Simulation summary

formula, symmetry, system, functional, average outward displacement of the defect's nearest neighbors [angstrom], largest displacement magnitude among host-lattice atoms [angstrom]
monoclinic Hf5C4N, C2/m, "neutral Hf vacancy (V_Hf) (next to 4 C and 2 N), 30-atom cell", r2SCAN, 0.134, 0.154